Hf2LaKO6 in I-42m, #121 | r2SCAN (remark: doubtful) | m_e*: 2.14 m₀
ordered Sc0.8In0.2N in R-3m, #166 | LDA | m_e*: 0.37 m₀
InSc2N3 in C2/m, #12, (001)-plane biaxial strain: -0.8% | LDA | m_e*: 0.40 m₀
alpha-quartz silicon dioxide, (0001)-plane biaxial strain: +3.6% | PBEsol | m_e*: 0.51 m₀ [expt.: SiO2 (amorphous): electron mass = 0.5 m_e (film, tunnelling effective mass, thermally grown thin oxide, Fowler-Nordheim tunnelling)]
Ga3In5Se5S3 in Pm, #6, ε_biax = +3% in the (001) plane, all other strains zero | r²SCAN+D3(BJ) | m_e*: 0.14 m₀
Al2MnTe4 in I-42m, #121, +5.4% shear deformation between [001] and [100] | PBE | m_e*: 0.72 m₀
GaScYN3 in Cm, #8, (001)-plane biaxial strain: -2% | PBEsol | m_e*: 0.25 m₀
Mg2GeSnN4 in Pc | PBE+D3(BJ) | m_e*: 0.20 m₀